Calculated properties

Within r²SCAN, a neutral manganese vacancy (V_Mn) in MAB phase Mn2AlB2 (μ_Mn at the Mn-rich limit) is found to have an E_f of 1.91 eV. Within r²SCAN+rVV10, a neutral indium vacancy (V_In) in luzonite-type In0.25Ga0.75As (μ_In at the In-rich limit) is found to have an E_f of 3.42 eV. Within r²SCAN, a neutral Zn vacancy in BaZnGe (space group P63/mmc) (Zn-rich) is found to have an E_f of 1.31 eV. A neutral bismuth vacancy (V_Bi) in Tb2BiO2 (space group I4/mmm, No. 139) (μ_Bi at the Bi-rich limit) was studied in r²SCAN, where its E_f equals 1.14 eV. A neutral phosphorus vacancy (V_P) in BaZnPF (space group P4/nmm, No. 129) (μ_P at the P-rich limit) was studied in r²SCAN, where its E_f equals 2.51 eV. Within r²SCAN, a neutral strontium vacancy (V_Sr) in SrTi(PO4)2 (space group C2/c, No. 15) (μ_Sr at the Sr-rich limit) is found to have an E_f of 12.03 eV. A neutral oxygen vacancy (V_O) in SrTi4O8 (space group P-1, No. 2) (O-rich chemical potentials, position 2i, (x, y, z) = (0.32, 0.19, 0.33)) was studied in r²SCAN+U, where its E_f equals 6.14 eV. A neutral potassium vacancy (V_K) in KNOF2 (space group Pnma, No. 62) (μ_K at the K-rich limit) was studied in r²SCAN, where its E_f equals 6.80 eV. Within r²SCAN, a neutral sulfur vacancy (V_S) in La2MnZrS6 (space group P2_1/c, No. 14) (Wyckoff position 4e at (0.26, 0.69, 0.44), S-rich limit) is found to have an E_f of 4.07 eV. Within r²SCAN, a neutral gallium vacancy (V_Ga) in LaYPd2Ga2 (space group P-3m1, No. 164) (μ_Ga at the Ga-rich limit) is found to have an E_f of 1.61 eV. Within r²SCAN, a neutral sulfur vacancy (V_S) in NiTi3S6 (space group R-3, No. 148) (μ_S at the S-rich limit) is found to have an E_f of 2.63 eV. A neutral selenium vacancy (V_Se) in Tb4N2Se3 (space group C2/m, No. 12) (under Se-rich growth conditions, 2a site at x = 0, y = 0, z = 0) was studied in r²SCAN, where its E_f equals 4.76 eV. Within r²SCAN+U, a neutral strontium vacancy (V_Sr) in SrCr2O4 (space group Pmmn, No. 59) (under Sr-rich growth conditions, 2a site at x = 0.25, y = 0.25, z = 0.14) is found to have an E_f of 6.68 eV. Within r²SCAN, a neutral calcium vacancy (V_Ca) in CaZn2Si2O7·H2O (space group Aea2, No. 41) (μ_Ca at the Ca-rich limit) is found to have an E_f of 9.75 eV. A neutral O vacancy in C34H18O20Sr5 (space group P-1) (site 2i at 0.27 0.04 0.85, O-rich) was studied in r²SCAN+rVV10, where its E_f equals 5.01 eV. Within r²SCAN+rVV10, a neutral tellurium vacancy (V_Te) in ordered ZnTe0.25Se0.75 (space group P-43m, No. 215) (μ_Te at the Te-rich limit) is found to have an E_f of 3.38 eV. A neutral magnesium vacancy (V_Mg) in MgCuAl2 (space group Cmcm, No. 63) (μ_Mg at the Mg-rich limit) was studied in r²SCAN, where its E_f equals 1.33 eV. A neutral potassium vacancy (V_K) in K2Ga3 (space group I4/mmm, No. 139) (Wyckoff position 4e at (0, 0, 0.39), K-rich limit) was studied in r²SCAN, where its E_f equals 0.41 eV. A neutral tantalum vacancy (V_Ta) in Ba3Ta6Si4O26 (space group P-62m, No. 189) (μ_Ta at the Ta-rich limit) was studied in r²SCAN, where its E_f equals 16.59 eV. A neutral palladium vacancy (V_Pd) in TaPd (space group P4/nmm, No. 129) (μ_Pd at the Pd-rich limit) was studied in r²SCAN, where its E_f equals 2.40 eV. A neutral iridium vacancy (V_Ir) in B2 IrAl (μ_Ir at the Ir-rich limit) was studied in r²SCAN, where its E_f equals 0.81 eV. A neutral tungsten vacancy (V_W) in β-WO3 (space group Pbcn, No. 60) (μ_W at the W-rich limit) was studied in r²SCAN, where its E_f equals 13.73 eV. Within r²SCAN, a neutral Pr vacancy in PrNi4B (space group P6/mmm) (site 1b at 0 0 0.5, Pr-rich) is found to have an E_f of 2.66 eV. Within r²SCAN+U, a neutral lanthanum vacancy (V_La) in Ba2LaTi3O9 (space group Cmmm, No. 65) (μ_La at the La-rich limit) is found to have an E_f of 4.71 eV. Within r²SCAN, a neutral Al vacancy in Mg7Al22O40 (space group Cm) (site 2a at 0.14 0 0.39, Al-rich) is found to have an E_f of 10.35 eV. Within r²SCAN, a neutral copper vacancy (V_Cu) in Cu2Al3 (space group P-3m1, No. 164) (μ_Cu at the Cu-rich limit) is found to have an E_f of 0.74 eV. Within r²SCAN, a neutral aluminum vacancy (V_Al) in chalcopyrite AgAlSe2 (space group I-42d, No. 122) (μ_Al at the Al-rich limit) is found to have an E_f of 4.97 eV. A neutral aluminum vacancy (V_Al) in wurtzite AlN (space group P6_3mc, No. 186) (μ_Al at the Al-rich limit) was studied in r²SCAN, where its E_f equals 9.57 eV. Within r²SCAN, a neutral Ag vacancy in Ag3TaO4 (space group C2/c) (site 4a at 0 0 0, Ag-rich) is found to have an E_f of 0.83 eV. A neutral magnesium vacancy (V_Mg) in BaMg2P2 (space group P-3m1, No. 164) (μ_Mg at the Mg-rich limit) was studied in r²SCAN+rVV10, where its E_f equals 4.30 eV. Within r²SCAN, a neutral antimony vacancy (V_Sb) in Sr2Pd4CuSb3 (space group P-4m2, No. 115) (2g (0, 0.5, 0.87), antimony-rich growth) is found to have an E_f of 2.52 eV. Within r²SCAN+rVV10, a neutral calcium vacancy (V_Ca) in Ba2CaSnSe4 (space group P2/m, No. 10) (μ_Ca at the Ca-rich limit) is found to have an E_f of 6.01 eV.